First-principles data

Bi4In2S9 in P-3c1 | HSE06 hybrid DFT | computed smallest direct band-gap energy E_g,dir 1.26 eV | computed E_g (with SOC) 0.86 eV | computed smallest direct gap including spin–orbit coupling (SOC) 0.86 eV
monoclinic Mg12In5Ga2 in C2/m, no. 12 | r2SCAN meta-GGA | electric field gradient V_zz at Ga 5.01 ×10²¹ V/m² | asymmetry parameter of the electric field gradient at Ga 0.22 | magnitude of the Ga quadrupole coupling constant 20.7 MHz | highest NQR transition frequency for Ga 10.4 MHz
AgSnSb2Te4 in P2/m | r2SCAN+rVV10 | Fermi-level DOS including spin-orbit effects 0.58 per eV per atom
Ti6AuSn in Pm-3 | r2SCAN meta-GGA | D(E_F) 0.61 per eV per atom
orthorhombic YOsH5 in Cmcm, no. 63 | r2SCAN meta-GGA | spin-orbit-corrected cohesive energy E_coh 3.85 eV atom⁻¹
orthorhombic SrPtAl in Pnma, no. 62 | r2SCAN meta-GGA | Drude plasma energy ħΩ_p 3.75 eV | rms electron group velocity at E_F 5.08 ×10⁵ m/s | ρ·λ 19.2 ×10⁻¹⁶ Ω m² | plasma frequency along the direction where it is lowest 3.16 eV | maximum plasma energy ħω_p 4.57 eV | ρ × λ (best axis) 12.8 ×10⁻¹⁶ Ω m²
rhombohedral LiAg2SbCl6 in R3, no. 146 | r2SCAN meta-GGA | effective mass of electrons 1.40 mₑ
orthorhombic LaNi2Sn in Pmma, no. 51 | r2SCAN meta-GGA | CIE L* 77 | CIE 1976 a* coordinate -3 | b* 3 | chroma (C*_ab) 4